Simulation summary

At the PW91 level, a 2D form of ordered Hf$_{0.5}$Ti$_{0.5}$SSe shows a computed lowest direct bandgap of 0.199 eV.

According to BLYP, Al$_2$Ga in P$\bar{3}$m1 (+2.4% biaxial strain in the (0001) plane, other dimensions held) has an electronic DOS in a window of about ±0.2 eV centered on the Fermi energy of 0.410 states/eV per atom, a mean carrier speed at the Fermi energy of 13.08 10⁵ m/s, a strain-induced change in total energy of 6.197 meV atom⁻¹ and a half-trace of the in-plane stress tensor (compression negative) of 1.831 GPa.

According to GGA-PBEsol, GeSi3O8 in C2 (+0.8% biaxial strain in the (001) plane) has a strain-induced change in total energy of -0.021 meV atom⁻¹ and a half-trace of the in-plane stress tensor (compression negative) of 0.390 GPa.

At the GGA-PBE level, hafnium disulfide in P2$_1$/c shows a V/N of 20 Å³ per atom.